| compound | symmetry | case | functional | remark | result | observed |
|---|---|---|---|---|---|---|
| tetragonal Ti2Rh3Co3 | P-4m2, No. 115 | biaxial ε_∥ = +1.5%, (001) plane | GGA-PBE | - | density of states within about 0.2 eV of the Fermi level 1.229 states/eV per atom; spin polarisation near the Fermi level -23.43 %; largest spin moment on one atom 0.959 μB; energy relative to the unstrained cell 4.184 meV/atom; mean in-plane stress, positive in tension 3.528 GPa | - |
| monoclinic Sc2RuAlO6 | C2/m, No. 12 | at 12 GPa | GGA-PBEsol | - | density of states within about 0.2 eV of the Fermi level 0.312 states/eV per atom | - |
| monoclinic HfCo2PtSi4 | Pm, No. 6 | - | GGA-PBEsol | - | density of states within about 0.2 eV of the Fermi level 0.443 states/eV per atom | - |
| orthorhombic Y2AlSi2 | Immm, No. 71 | ε_[010] = +3%, uniaxial | r²SCAN | - | density of states within about 0.2 eV of the Fermi level 0.457 states/eV per atom; energy relative to the unstrained cell 4.312 meV/atom; uniaxial stress, positive in tension 2.624 GPa | - |
| cubic PbGe | F-43m, No. 216 | biaxial ε_∥ = +2.25%, (110) plane | GGA-PBE | - | density of states within about 0.2 eV of the Fermi level 0.216 states/eV per atom; mean Fermi velocity 7.397 10⁵ m/s; energy relative to the unstrained cell 7.559 meV/atom; mean in-plane stress, positive in tension 1.626 GPa | - |
| CsGaOSe | Pmm2 | at 4 GPa | GGA-PBEsol | - | density of states within about 0.2 eV of the Fermi level 0.229 states/eV per atom; mean Fermi velocity 3.718 10⁵ m/s | - |
| orthorhombic ZrMoP2 | Imm2, No. 44 | - | r²SCAN | - | density of states within about 0.2 eV of the Fermi level 0.232 states/eV per atom; mean Fermi velocity 2.768 10⁵ m/s | - |
| cubic Hf (hafnium metal) | Fm-3m, No. 225 | - | GGA-PBE | - | density of states within about 0.2 eV of the Fermi level 1.490 states/eV per atom; shear modulus (Hill average) 46.28 GPa; Young's modulus (Hill average) 120.7 GPa; energy relative to the hcp structure 73.26 meV/atom; Poisson's ratio (Hill average) 0.304; longitudinal speed of sound in a polycrystal 3.528 km/s | Hf (P63/mmc): Poisson's ratio = 0.28 (Voigt-Reuss-Hill average from elastic constants), longitudinal speed of sound = 3.86 km/s (ultrasonic); Hf (hcp, P63/mmc): shear modulus = 55.8 GPa; Hf (hexagonal, P63/mmc): Young's modulus = 138 GPa (298 K) |
| ZrHfCN | Cm | +1% biaxial strain in the (010) plane | GGA-PBE | - | density of states within about 0.2 eV of the Fermi level 0.247 states/eV per atom; energy relative to the unstrained cell 3.951 meV/atom; mean in-plane stress, positive in tension 5.198 GPa | - |
| orthorhombic Au2In | Amm2, No. 38 | - | GGA-PBE | - | density of states within about 0.2 eV of the Fermi level 0.275 states/eV per atom | - |
| rutile-type ruthenia | - | at 6 GPa | LDA | - | density of states within about 0.2 eV of the Fermi level 0.528 states/eV per atom | - |
| NaCl-type tin antimonide | - | uniaxial [111] strain of +2%, laterally clamped | optB86b-vdW | doubtful: the k-mesh, or the interpolation on it, may be too coarse | density of states within about 0.2 eV of the Fermi level 0.496 states/eV per atom; mean Fermi velocity 12.80 10⁵ m/s | - |